Relaxed structures from a DFT study of these cases:
- C on N's site with added H near the interface of Si3N4 on the polar faces of GaN
- C on N's site near the interface of Si3N4 on the polar faces of GaN

They can include metastable forms and reference structures, such as a clean host or a free molecule. Learned potentials proposed many of the starting structures, and made any amorphous part.

A periodic cell (CGa75H22N145Si50), relaxed in r2SCAN:
293
Lattice="11.4786 0 0 -0.4415 11.4701 0 -0.2932 -0.2245 23.9293" pbc="T T T"
H 7.24 10.346 0.006
N 10.155 1.236 0.442
N 0.024 6.63 0.543
N 9.176 4.409 0.687
N 1.68 0.435 0.835
N 6.987 1.973 0.797
N 3.834 2.719 0.834
N 0.755 3.568 0.835
N 6.127 4.983 0.758
N 3.043 5.777 0.842
N 2.147 8.856 0.803
N 10.528 9.638 0.778
N 4.299 11.105 0.767
N 8.3 7.353 0.915
N 5.254 8.083 0.866
N 7.413 10.419 0.997
Ga 8.732 2.504 1.25
Ga 10.127 7.843 1.345
Ga 9.227 10.979 1.314
Ga 6.523 0.281 1.445
Ga 3.365 0.907 1.448
Ga 0.397 1.682 1.356
Ga 5.685 3.177 1.407
Ga 10.943 4.877 1.419
Ga 4.74 6.261 1.389
Ga 1.776 7.03 1.357
Ga 3.897 9.348 1.441
Ga 0.831 10.186 1.376
Ga 2.576 4.09 1.46
Ga 7.836 5.565 1.464
Ga 6.997 8.624 1.521
N 0.351 1.744 3.332
N 8.79 2.511 3.27
N 10.958 4.835 3.339
N 4.799 6.319 3.35
N 1.686 7.09 3.344
N 10.098 7.851 3.308
N 9.216 10.944 3.293
N 6.527 0.202 3.398
N 3.466 0.955 3.399
N 5.646 3.266 3.368
N 2.562 4.004 3.402
N 7.861 5.56 3.387
N 6.996 8.627 3.422
N 3.871 9.396 3.352
N 0.805 10.127 3.353
Ga 1.676 0.452 3.982
Ga 10.087 1.243 3.988
Ga 7.007 2.002 3.957
Ga 3.893 2.738 4.026
Ga 0.795 3.511 3.994
Ga 9.199 4.276 3.984
Ga 6.081 5.039 4.02
Ga 3.02 5.807 3.977
Ga -0.06 6.605 4.012
Ga 8.338 7.354 4.014
Ga 5.182 8.127 3.964
Ga 2.111 8.865 4.006
Ga 10.524 9.651 3.972
Ga 7.452 10.429 3.996
Ga 4.336 11.163 4.041
H 6.039 7.293 5.644
N 7.008 1.987 5.928
N 0.795 3.501 5.95
N 9.205 4.282 5.936
N 2.98 5.765 5.945
N 10.539 9.649 5.935
N 1.69 0.451 5.956
N 10.099 1.236 5.953
N 3.898 2.73 5.978
N 6.095 5.023 5.972
N -0.068 6.58 5.959
N 8.35 7.361 5.965
C 5.291 8.032 5.953
N 2.144 8.865 5.959
N 7.489 10.455 5.952
N 4.351 11.14 5.989
Ga 6.565 0.211 6.594
Ga 3.452 0.949 6.617
Ga 0.382 1.727 6.622
Ga 8.762 2.496 6.586
Ga 5.672 3.233 6.592
Ga 2.557 3.994 6.603
Ga 10.974 4.787 6.59
Ga 7.873 5.561 6.57
Ga 1.706 7.077 6.59
Ga 10.111 7.877 6.6
Ga 7.062 8.708 6.636
Ga 3.916 9.345 6.599
Ga 0.822 10.143 6.616
Ga 9.242 10.929 6.611
Ga 4.7 6.232 6.665
N 8.762 2.494 8.54
N 5.669 3.227 8.546
N 10.994 4.786 8.544
N 7.878 5.565 8.508
N 1.722 7.08 8.534
N 3.905 9.343 8.54
N 6.556 0.189 8.559
N 3.453 0.955 8.573
N 0.394 1.721 8.596
N 2.575 4.006 8.563
N 4.779 6.262 8.593
N 10.117 7.902 8.552
N 7.021 8.637 8.564
N 0.827 10.14 8.588
N 9.226 10.91 8.573
Ga 9.207 4.299 9.13
Ga -0.05 6.597 9.141
Ga 8.349 7.349 9.135
Ga 5.246 8.071 9.139
Ga 10.092 1.228 9.2
Ga 6.996 1.973 9.19
Ga 3.9 2.74 9.218
Ga 0.832 3.506 9.246
Ga 6.134 5.001 9.173
Ga 3 5.784 9.222
Ga 2.144 8.85 9.219
Ga 7.459 10.409 9.211
Ga 4.327 11.13 9.172
Ga 1.713 0.435 9.281
Ga 10.555 9.677 9.285
N 8.353 7.37 11.047
N 10.068 1.241 11.139
N 9.202 4.337 11.055
N 6.147 4.976 11.121
N -0.055 6.631 11.061
N 5.252 8.04 11.078
N 4.283 11.086 11.109
N 6.997 1.956 11.159
N 3.899 2.751 11.174
N 0.829 3.522 11.244
N 3.003 5.794 11.16
N 2.152 8.827 11.177
N 7.438 10.396 11.172
N 1.721 0.423 11.263
N 10.561 9.74 11.319
Ga 6.479 0.153 11.721
Ga 8.778 2.561 11.701
Ga 10.964 4.864 11.657
Ga 7.876 5.618 11.725
Ga 4.8 6.246 11.707
Ga 10.098 7.895 11.737
Ga 7.004 8.583 11.705
Ga 5.67 3.21 11.781
Ga 1.677 7.048 11.823
Ga 3.938 9.276 11.75
Ga 3.494 0.957 11.862
Ga 0.356 1.706 11.856
Ga 2.605 4.043 11.931
Ga 9.136 10.999 11.878
Ga 0.936 10.1 12.009
H 3.758 1.108 13.442
H 0.213 1.509 13.393
N 6.105 -0.01 13.551
N 8.949 2.947 13.553
N 10.797 5.197 13.59
N 8.085 5.772 13.64
N 5.015 6.096 13.603
N 10.001 7.817 13.634
N 6.987 8.277 13.595
N 1.405 7.123 13.744
N 4.063 8.675 13.744
N 2.953 4.268 13.802
N 9.032 -0.012 13.937
N 5.58 3.126 13.87
H -0.011 4.532 14.008
N 1.572 9.81 13.959
H 6.552 3.377 14.089
Si 9.154 4.568 14.086
H 4.267 9.613 14.124
Si 8.404 7.416 14.152
Si 5.499 7.604 14.196
Si -0.215 6.833 14.269
Si 4.559 4.643 14.358
H 0.449 2.652 14.454
Si 2.388 8.332 14.483
H 9.329 10.961 14.489
Si 5.603 1.321 14.581
Si 6.964 11.165 14.619
Si 8.839 1.708 14.713
N 0.553 3.392 15.154
N 7.26 1.365 15.281
Si 2.177 3.898 15.269
Si 0.897 10.592 15.252
N 1.523 0.799 15.505
N 10.673 10.637 15.678
N 3.369 2.731 15.85
N 9.207 4.321 15.753
N 4.658 0.45 15.905
N 10.099 1.829 15.912
N 5.696 7.641 15.907
N 8.472 7.853 15.858
N 6.592 10.165 15.928
N -0.385 6.783 16.018
N 4.711 4.825 16.088
Si 10.617 3.452 16.177
N 2.807 8.035 16.171
Si -0.1 0.797 16.283
Si 3.022 1.169 16.28
H 9.047 5.111 16.364
N 1.954 5.248 16.397
Si 7.041 8.58 16.443
Si 9.808 7.579 16.9
Si 4.378 7.92 16.902
N 1.292 10.022 16.895
Si 5.273 10.856 16.919
Si 4.539 3.334 16.982
H 6.426 2.057 17.063
Si 3.449 5.387 17.202
Si 0.503 5.745 17.155
Si -0.36 10.19 17.3
N 4.251 9.569 17.532
N 11.077 4.202 17.616
Si 2.513 9.16 17.603
N 5.698 2.354 17.718
H 6.813 6.039 17.835
N 2.591 1.346 17.927
N 10.307 8.909 17.942
N -0.142 0.308 18.005
N 9.399 6.427 18.089
N 4.065 6.691 18.102
N 6.858 0.113 18.171
N 3.496 3.996 18.197
N 7.089 8.759 18.154
H 2.044 0.606 18.34
H 8.745 2.13 18.648
N 0.607 6.74 18.591
Si 7.927 5.984 18.794
Si 2.669 2.726 18.934
Si 7.374 10.353 18.879
Si 5.917 1.268 19.148
N 9.644 2.197 19.119
Si 10.063 3.879 19.053
N 8.355 4.418 19.334
N 2.107 8.844 19.337
Si 10.363 0.677 19.42
Si 10.568 6.504 19.373
N 8.981 10.664 19.504
Si 10.112 9.289 19.645
Si 6.503 8.118 19.72
Si 4.278 6.27 19.826
N 4.977 -0.069 19.947
Si 1.606 7.262 19.945
N 1.295 3.022 19.963
N 3.811 2.298 20.117
N 10.927 4.97 20.077
N 5.43 4.895 20.164
N 7.5 6.854 20.247
N 2.567 5.854 20.275
N 9.901 7.764 20.318
N 4.896 7.917 20.274
N 6.639 9.749 20.315
N 6.4 2.467 20.368
Si 7.116 4.03 20.435
N 2.141 0.316 20.506
Si 1.124 4.648 20.614
N -0.027 9.884 20.6
Si 1.718 10.061 20.583
Si 3.774 0.738 20.789
Si 4.895 3.363 20.753
Si 4.781 9.733 20.801
N 10.987 0.932 21.136
Si 1.128 1.594 21.054
H -0.388 10.695 21.118
Si 8.695 7.368 21.469
H 0.164 8.229 21.523
N 0.704 7.364 21.565
N 3.139 9.877 21.674
Si 7.261 10.092 21.913
N 8.361 0.285 22.14
N 7.363 4.296 22.172
N 0.771 4.827 22.322
N 8.207 8.745 22.316
N 4.514 3.637 22.41
N 9.544 6.023 22.361
N 5.531 10.148 22.4
H 7.557 0.828 22.478
N 4.078 0.944 22.464
Si 9.8 1.258 22.499
N 1.672 2.3 22.536
N 10.117 3.033 22.52
H 5.498 6.119 22.558
Si -0.166 6.235 22.65
Si 8.966 4.394 22.838
Si 5.787 4.72 22.938
Si 3.426 2.408 23.042
Si 0.377 3.35 23.043
Si 4.053 10.834 22.95
H 1.891 8.62 23.71
H 10.159 9.395 23.686
H 7.962 7.264 23.832
H 5.001 7.906 23.775

A periodic cell (CGa75H22N145Si50), relaxed in r2SCAN:
293
Lattice="11.4786 0 0 -0.4415 11.4701 0 -0.2932 -0.2245 23.9293" pbc="T T T"
H 7.249 10.324 0.013
N 10.166 1.231 0.438
N 0.037 6.627 0.54
N 9.186 4.401 0.684
N 1.693 0.428 0.838
N 6.997 1.962 0.791
N 3.842 2.707 0.837
N 0.762 3.563 0.833
N 6.137 4.974 0.759
N 2.182 8.856 0.837
N 10.55 9.634 0.777
N 4.306 11.082 0.785
N 3.056 5.771 0.856
N 8.315 7.349 0.917
N 5.272 8.073 0.885
N 7.426 10.409 1.003
Ga 8.741 2.497 1.248
Ga 10.143 7.839 1.341
Ga 9.243 10.972 1.306
Ga 6.53 0.272 1.445
Ga 0.409 1.675 1.353
Ga 5.694 3.166 1.403
Ga 10.953 4.873 1.416
Ga 4.755 6.254 1.399
Ga 1.789 7.029 1.359
Ga 0.853 10.179 1.389
Ga 3.378 0.894 1.457
Ga 2.584 4.079 1.456
Ga 7.848 5.558 1.457
Ga 7.01 8.614 1.535
Ga 3.933 9.328 1.511
N 0.361 1.738 3.33
N 8.798 2.506 3.267
N 10.968 4.833 3.337
N 1.697 7.091 3.345
N 10.119 7.849 3.302
N 9.236 10.943 3.284
N 6.534 0.195 3.397
N 3.481 0.935 3.407
N 5.654 3.249 3.363
N 2.568 3.989 3.396
N 7.875 5.552 3.379
N 4.815 6.293 3.36
N 7.029 8.618 3.435
N 3.94 9.337 3.432
N 0.83 10.118 3.362
Ga 1.686 0.448 3.988
Ga 10.097 1.242 3.984
Ga 7.014 1.992 3.956
Ga 3.9 2.725 4.024
Ga 0.8 3.506 3.991
Ga 9.21 4.27 3.98
Ga 6.1 5.017 4.009
Ga 3.018 5.796 3.953
Ga -0.046 6.603 4.011
Ga 8.365 7.34 4.004
Ga 2.141 8.857 4.031
Ga 10.542 9.649 3.97
Ga 7.47 10.437 3.976
Ga 5.279 8.038 4.068
Ga 4.351 11.141 4.067
N 10.098 1.25 5.949
N 7.006 1.991 5.927
N 0.783 3.506 5.947
N 9.198 4.292 5.932
N 2.941 5.762 5.92
N 8.364 7.363 5.949
N 10.529 9.659 5.933
N 7.496 10.497 5.929
N 1.683 0.463 5.963
N 3.891 2.744 5.977
N 6.098 5.011 5.954
N -0.069 6.585 5.958
C 5.236 8.091 6.029
N 2.121 8.884 5.98
N 4.335 11.171 6.01
Ga 6.551 0.222 6.6
Ga 3.441 0.967 6.625
Ga 0.376 1.736 6.626
Ga 8.758 2.506 6.584
Ga 5.669 3.227 6.592
Ga 2.538 3.992 6.601
Ga 10.967 4.796 6.588
Ga 7.865 5.573 6.558
Ga 4.666 6.16 6.579
Ga 1.699 7.096 6.595
Ga 10.119 7.885 6.6
Ga 7.132 8.747 6.552
Ga 0.809 10.157 6.623
Ga 9.247 10.95 6.609
Ga 3.891 9.376 6.65
H 5.771 7.571 6.832
N 8.753 2.506 8.537
N 5.66 3.238 8.544
N 10.984 4.797 8.541
N 7.867 5.579 8.496
N 4.766 6.276 8.541
N 1.712 7.093 8.537
N 7.009 8.65 8.514
N 6.544 0.201 8.563
N 3.439 0.974 8.582
N 0.384 1.733 8.6
N 2.565 4.019 8.559
N 10.109 7.913 8.55
N 3.875 9.374 8.591
N 0.81 10.156 8.597
N 9.214 10.922 8.57
Ga 9.195 4.312 9.125
Ga -0.06 6.606 9.141
Ga 8.332 7.366 9.12
Ga 5.226 8.091 9.135
Ga 10.082 1.239 9.2
Ga 6.989 1.985 9.191
Ga 3.889 2.755 9.221
Ga 0.822 3.518 9.247
Ga 6.118 5.02 9.156
Ga 2.997 5.8 9.21
Ga 2.122 8.865 9.235
Ga 7.444 10.413 9.199
Ga 4.313 11.154 9.189
Ga 1.703 0.448 9.29
Ga 10.542 9.689 9.288
N 9.192 4.346 11.05
N 8.342 7.381 11.035
N 10.059 1.248 11.139
N 6.138 4.988 11.107
N -0.064 6.639 11.06
N 5.245 8.047 11.071
N 4.274 11.102 11.124
N 6.989 1.965 11.158
N 3.891 2.762 11.176
N 0.821 3.531 11.243
N 2.998 5.805 11.152
N 2.138 8.835 11.19
N 7.428 10.401 11.163
N 1.715 0.433 11.274
N 10.55 9.748 11.321
Ga 6.474 0.161 11.722
Ga 8.769 2.57 11.699
Ga 10.954 4.872 11.654
Ga 7.867 5.628 11.716
Ga 4.793 6.253 11.705
Ga 10.088 7.902 11.734
Ga 6.996 8.591 11.703
Ga 3.929 9.285 11.747
Ga 5.664 3.222 11.777
Ga 1.669 7.053 11.823
Ga 3.487 0.97 11.872
Ga 0.346 1.716 11.858
Ga 2.598 4.055 11.929
Ga 9.125 11.006 11.875
Ga 0.925 10.108 12.017
H 0.199 1.521 13.395
H 3.77 1.128 13.453
N 6.101 -0.01 13.551
N 8.943 2.951 13.551
N 10.79 5.2 13.587
N 8.079 5.776 13.633
N 5.011 6.1 13.601
N 9.995 7.82 13.631
N 6.982 8.281 13.592
N 1.4 7.123 13.744
N 4.058 8.677 13.742
N 2.95 4.271 13.801
N 9.024 -0.009 13.935
N 5.578 3.133 13.865
H -0.017 4.535 14.004
N 1.567 9.812 13.962
H 6.55 3.38 14.088
Si 9.147 4.572 14.083
Si 8.399 7.419 14.149
H 4.263 9.615 14.122
Si 5.494 7.608 14.194
Si -0.22 6.835 14.267
Si 4.556 4.646 14.356
H 0.445 2.656 14.451
Si 2.383 8.332 14.483
H 9.322 10.964 14.485
Si 5.592 1.323 14.575
Si 6.958 11.169 14.621
Si 8.832 1.712 14.712
N 0.549 3.396 15.151
N 7.253 1.369 15.279
Si 2.174 3.899 15.268
Si 0.893 10.592 15.255
N 1.518 0.8 15.506
N 9.202 4.324 15.75
N 10.668 10.637 15.679
N 3.366 2.729 15.848
N 4.653 0.448 15.905
N 10.094 1.831 15.909
N 5.692 7.642 15.906
N 8.468 7.853 15.857
N 6.589 10.166 15.928
N -0.388 6.783 16.016
N 4.71 4.824 16.087
Si 10.612 3.455 16.173
N 2.804 8.035 16.171
Si -0.106 0.798 16.282
Si 3.018 1.167 16.28
H 9.043 5.113 16.363
N 1.953 5.247 16.398
Si 7.037 8.58 16.443
Si 9.804 7.578 16.899
Si 4.375 7.919 16.902
N 1.288 10.022 16.897
Si 5.27 10.855 16.92
Si 4.538 3.331 16.98
H 6.423 2.05 17.064
Si 3.448 5.384 17.203
Si 0.501 5.745 17.153
Si -0.365 10.191 17.3
N 4.248 9.568 17.532
N 11.073 4.201 17.613
Si 2.51 9.16 17.604
N 5.696 2.35 17.719
H 6.811 6.036 17.838
N 2.593 1.341 17.928
N 10.303 8.908 17.942
N -0.145 0.309 18.005
N 9.397 6.426 18.088
N 4.065 6.688 18.102
N 6.855 0.11 18.173
N 3.497 3.991 18.198
N 7.087 8.757 18.154
H 2.048 0.6 18.342
N 0.606 6.739 18.589
H 8.743 2.129 18.651
Si 7.927 5.981 18.795
Si 2.672 2.72 18.936
Si 7.373 10.35 18.882
N 9.643 2.196 19.121
Si 10.062 3.876 19.051
Si 5.915 1.264 19.151
N 8.355 4.415 19.334
N 2.109 8.84 19.338
Si 10.363 0.676 19.42
Si 10.568 6.502 19.372
N 8.98 10.662 19.505
Si 10.111 9.287 19.646
Si 6.504 8.115 19.721
Si 4.279 6.266 19.826
Si 1.607 7.258 19.943
N 4.978 -0.077 19.953
N 1.298 3.017 19.964
N 3.813 2.289 20.123
N 10.929 4.967 20.075
N 5.43 4.891 20.167
N 7.5 6.85 20.248
N 2.567 5.849 20.272
N 9.902 7.761 20.318
N 4.896 7.913 20.274
N 6.641 9.744 20.319
N 6.402 2.462 20.368
Si 7.117 4.026 20.435
N 2.144 0.308 20.51
Si 1.126 4.643 20.611
N -0.027 9.88 20.6
Si 1.719 10.053 20.586
Si 3.778 0.729 20.798
Si 4.897 3.357 20.755
Si 4.782 9.726 20.806
N 10.99 0.927 21.135
Si 1.132 1.588 21.054
H -0.386 10.694 21.115
Si 8.697 7.363 21.471
H 0.167 8.224 21.522
N 0.708 7.36 21.562
N 3.139 9.865 21.68
Si 7.263 10.085 21.917
N 8.365 0.278 22.145
N 7.368 4.291 22.172
N 0.776 4.821 22.32
N 8.209 8.738 22.32
N 4.52 3.627 22.413
N 9.55 6.018 22.362
N 5.532 10.137 22.406
H 7.564 0.817 22.498
N 4.08 0.927 22.475
Si 9.805 1.253 22.498
N 1.677 2.292 22.537
N 10.123 3.028 22.516
H 5.499 6.111 22.561
Si -0.159 6.23 22.648
Si 8.972 4.389 22.835
Si 5.791 4.713 22.94
Si 3.431 2.395 23.046
Si 0.382 3.345 23.041
Si 4.052 10.815 22.964
H 1.955 8.637 23.744
H 10.194 9.395 23.685
H 7.972 7.267 23.834
H 5.005 7.911 23.795

A periodic cell (CGa75H22N145Si50), relaxed in r2SCAN:
293
Lattice="11.4786 0 0 -0.4415 11.4701 0 -0.2932 -0.2245 23.9293" pbc="T T T"
H 7.242 10.314 0.018
N 10.162 1.231 0.443
N 0.035 6.628 0.543
N 9.185 4.403 0.686
N 1.689 0.432 0.832
N 6.994 1.962 0.798
N 3.841 2.714 0.837
N 0.764 3.565 0.835
N 6.136 4.976 0.761
N 3.057 5.775 0.842
N 2.167 8.855 0.817
N 10.54 9.635 0.781
N 4.306 11.095 0.778
N 8.309 7.351 0.924
N 5.269 8.078 0.878
N 7.419 10.406 1.007
Ga 8.738 2.497 1.251
Ga 10.138 7.839 1.347
Ga 9.233 10.971 1.315
Ga 0.407 1.677 1.356
Ga 5.694 3.17 1.409
Ga 10.953 4.874 1.418
Ga 4.751 6.261 1.404
Ga 1.792 7.029 1.361
Ga 0.846 10.182 1.38
Ga 6.53 0.27 1.453
Ga 3.374 0.901 1.454
Ga 2.588 4.09 1.461
Ga 7.846 5.559 1.462
Ga 3.918 9.336 1.48
Ga 7.001 8.613 1.55
N 0.359 1.741 3.333
N 8.798 2.503 3.268
N 10.971 4.831 3.337
N 1.703 7.09 3.346
N 10.117 7.845 3.31
N 9.224 10.939 3.297
N 6.536 0.191 3.408
N 3.474 0.949 3.402
N 5.656 3.255 3.367
N 2.573 4.002 3.401
N 7.878 5.547 3.384
N 4.818 6.308 3.356
N 7.02 8.612 3.447
N 3.906 9.368 3.386
N 0.818 10.125 3.353
Ga 1.684 0.45 3.983
Ga 10.096 1.238 3.986
Ga 7.012 1.993 3.958
Ga 3.902 2.733 4.025
Ga 0.808 3.509 3.992
Ga 9.215 4.265 3.977
Ga 6.095 5.031 4.017
Ga 3.037 5.806 3.983
Ga -0.037 6.6 4.009
Ga 8.36 7.334 4.006
Ga 2.131 8.865 4.018
Ga 10.538 9.649 3.967
Ga 7.46 10.421 4.002
Ga 5.226 8.079 4.084
Ga 4.339 11.148 4.055
N 7.011 1.975 5.931
N 9.222 4.269 5.931
N 3.012 5.781 5.946
N 10.531 9.654 5.931
N 1.683 0.463 5.96
N 10.098 1.228 5.953
N 3.898 2.746 5.977
N 0.806 3.506 5.95
N 6.12 4.999 5.959
N -0.047 6.577 5.958
N 8.385 7.336 5.97
C 5.223 8.091 6.03
N 2.106 8.888 5.967
N 7.478 10.418 5.981
N 4.327 11.186 5.999
Ga 7.878 5.539 6.537
Ga 7 8.603 6.458
Ga 6.547 0.199 6.582
Ga 3.44 0.974 6.618
Ga 0.381 1.735 6.618
Ga 8.762 2.488 6.576
Ga 5.672 3.231 6.585
Ga 2.572 4.021 6.594
Ga 10.985 4.788 6.581
Ga 4.788 6.299 6.588
Ga 1.736 7.089 6.581
Ga 10.139 7.88 6.578
Ga 3.897 9.371 6.598
Ga 0.809 10.158 6.615
Ga 9.231 10.919 6.6
N 8.758 2.487 8.536
N 5.661 3.239 8.544
N 10.994 4.79 8.541
N 7.882 5.534 8.485
N 1.732 7.092 8.534
N 10.15 7.908 8.538
N 6.53 0.214 8.555
N 3.438 0.976 8.581
N 0.39 1.732 8.597
N 2.569 4.012 8.56
N 4.772 6.251 8.566
N 3.844 9.392 8.567
N 0.801 10.16 8.595
N 9.227 10.921 8.569
N 6.997 8.639 8.657
Ga 9.216 4.276 9.123
Ga -0.021 6.591 9.135
Ga 8.463 7.24 9.092
Ga 5.101 8.059 9.093
Ga 10.098 1.239 9.198
Ga 6.984 1.996 9.187
Ga 3.892 2.754 9.218
Ga 0.833 3.512 9.243
Ga 6.122 5.012 9.163
Ga 3.002 5.783 9.205
Ga 2.106 8.87 9.228
Ga 7.461 10.516 9.188
Ga 4.303 11.154 9.184
Ga 1.706 0.449 9.287
Ga 10.546 9.689 9.294
H 7.072 8.491 9.667
N 9.197 4.345 11.049
N 8.338 7.385 11.015
N 10.062 1.247 11.139
N 6.143 4.986 11.114
N -0.062 6.638 11.057
N 5.245 8.054 11.057
N 4.275 11.103 11.122
N 6.992 1.966 11.157
N 3.894 2.762 11.177
N 0.825 3.529 11.243
N 2.999 5.804 11.153
N 2.136 8.835 11.187
N 7.429 10.404 11.159
N 1.716 0.432 11.275
N 10.55 9.748 11.325
Ga 6.47 0.165 11.724
Ga 8.771 2.568 11.7
Ga 10.96 4.87 11.654
Ga 7.868 5.624 11.718
Ga 4.794 6.255 11.701
Ga 10.093 7.902 11.735
Ga 3.927 9.287 11.745
Ga 5.665 3.221 11.781
Ga 1.673 7.053 11.823
Ga 6.987 8.6 11.751
Ga 3.488 0.972 11.871
Ga 0.35 1.715 11.86
Ga 2.601 4.055 11.93
Ga 9.128 11.009 11.884
Ga 0.929 10.109 12.021
H 0.199 1.52 13.396
H 3.777 1.127 13.454
N 6.103 -0.012 13.553
N 8.945 2.951 13.551
N 10.793 5.2 13.586
N 8.083 5.776 13.632
N 5.012 6.099 13.6
N 9.995 7.819 13.63
N 6.982 8.276 13.607
N 1.4 7.125 13.744
N 4.058 8.677 13.743
N 2.949 4.273 13.802
N 9.026 -0.01 13.937
N 5.578 3.132 13.867
H -0.015 4.535 14.005
N 1.567 9.813 13.963
H 6.55 3.38 14.092
Si 9.151 4.572 14.083
H 4.264 9.615 14.124
Si 8.404 7.414 14.159
Si 5.487 7.603 14.204
Si -0.218 6.835 14.269
Si 4.555 4.645 14.357
H 0.446 2.656 14.453
Si 2.383 8.334 14.485
H 9.325 10.966 14.489
Si 5.588 1.322 14.576
Si 6.959 11.173 14.625
Si 8.833 1.714 14.713
N 0.549 3.397 15.151
N 7.253 1.371 15.278
Si 2.174 3.9 15.27
Si 0.893 10.594 15.257
N 1.517 0.802 15.505
N 9.202 4.325 15.749
N 10.667 10.639 15.68
N 3.367 2.731 15.848
N 4.653 0.448 15.905
N 10.095 1.833 15.91
N 5.692 7.642 15.911
N 8.469 7.853 15.861
N 6.589 10.167 15.929
N -0.388 6.785 16.017
N 4.709 4.827 16.087
Si 10.613 3.456 16.175
N 2.804 8.037 16.172
Si -0.106 0.8 16.285
Si 3.017 1.17 16.281
H 9.042 5.113 16.364
N 1.952 5.25 16.398
Si 7.038 8.582 16.448
Si 9.806 7.58 16.904
Si 4.374 7.921 16.907
N 1.288 10.023 16.898
Si 5.27 10.857 16.923
Si 4.538 3.334 16.981
H 6.424 2.054 17.064
Si 3.447 5.387 17.204
Si 0.501 5.747 17.156
Si -0.365 10.193 17.303
N 4.247 9.57 17.533
N 11.074 4.204 17.614
Si 2.509 9.162 17.607
N 5.695 2.353 17.718
H 6.813 6.039 17.839
N 2.59 1.345 17.928
N 10.302 8.91 17.944
N -0.146 0.311 18.005
N 9.398 6.428 18.091
N 4.064 6.69 18.103
N 6.855 0.113 18.173
N 3.495 3.994 18.196
N 7.087 8.76 18.157
H 2.048 0.603 18.344
N 0.606 6.742 18.59
H 8.739 2.132 18.663
Si 7.927 5.983 18.798
Si 2.671 2.724 18.937
Si 7.373 10.354 18.884
N 9.645 2.198 19.121
Si 10.062 3.879 19.054
Si 5.913 1.268 19.152
N 8.356 4.417 19.335
N 2.108 8.843 19.338
Si 10.363 0.678 19.424
Si 10.569 6.504 19.376
N 8.98 10.665 19.506
Si 10.111 9.29 19.65
Si 6.504 8.118 19.725
Si 4.279 6.268 19.829
N 4.978 -0.073 19.949
Si 1.607 7.261 19.946
N 1.298 3.02 19.965
N 3.817 2.292 20.116
N 10.93 4.969 20.076
N 5.431 4.893 20.164
N 2.567 5.852 20.273
N 7.501 6.853 20.25
N 9.901 7.763 20.32
N 4.896 7.916 20.275
N 6.642 9.748 20.32
N 6.403 2.465 20.368
Si 7.119 4.028 20.439
N 2.143 0.314 20.508
Si 1.126 4.646 20.616
N -0.027 9.883 20.601
Si 1.72 10.058 20.587
Si 3.777 0.733 20.796
Si 4.898 3.361 20.755
Si 4.782 9.731 20.807
N 10.99 0.93 21.137
Si 1.131 1.592 21.057
H -0.386 10.697 21.117
Si 8.697 7.365 21.475
H 0.167 8.226 21.524
N 0.707 7.362 21.563
N 3.14 9.873 21.677
Si 7.262 10.09 21.92
N 8.365 0.282 22.147
N 7.367 4.294 22.174
N 0.775 4.824 22.322
N 8.209 8.743 22.32
N 4.519 3.632 22.411
N 9.549 6.021 22.363
N 5.532 10.144 22.404
H 7.565 0.819 22.504
N 4.08 0.936 22.47
Si 9.805 1.255 22.504
N 1.678 2.297 22.537
N 10.123 3.029 22.52
H 5.501 6.114 22.56
Si -0.16 6.233 22.654
Si 8.972 4.391 22.84
Si 5.791 4.717 22.944
Si 3.431 2.402 23.047
Si 0.383 3.348 23.045
Si 4.054 10.827 22.962
H 1.926 8.626 23.724
H 10.173 9.394 23.69
H 7.964 7.271 23.841
H 5.016 7.909 23.789
